Calculated properties

Formula & Symmetry & Method & Remark & Result \\
\hline
BaCdAg2Te2F2 & P4mm & DFT-PBEsol & - & average volume per atom 21.9 A^3/atom \\
ordered Ge0.5Sn0.5SSe & Cm & HSE06+D3(BJ) & - & computed E_g^dir 1.292 eV \\
Hf3Pb4O10 & I4/mmm & DFT (LDA) & doubtful: it includes the strain energy of another functional's geometry & ΔE_f -2.72 eV atom⁻¹ \\
La4PSe3 & I4/mmm & DFT-PBEsol & - & C33 191.3 GPa; C44 22.70 GPa; isotropic Poisson ratio (VRH) 0.279; longitudinal wave velocity of the polycrystalline aggregate 4.582 km/s; polycrystalline shear wave velocity 2.537 km/s; elastic-constant Debye temperature T_D 280.2 K \\
Ga2AlAs2Sb & P3m1 & GAM & - & K_0 48 GPa \\
Cd4PbSe5 & I4/mmm & DFT-r2SCAN & - & computed E_g 0.00 eV \\
Cd5ZnSTe5 & Pmm2 & Stillinger-Weber (force field) & - & G_VRH 21.93 GPa; modulus of elasticity (Hill average) 56.90 GPa; isotropic Poisson ratio (VRH) 0.298; longitudinal wave velocity of the polycrystalline aggregate 3.646 km/s; polycrystalline shear wave velocity 1.957 km/s; elastic-constant Debye temperature T_D 206.3 K \\
ZrTe & P63mc & RPA@r2SCAN & - & ΔE_f -0.45 eV atom⁻¹ \\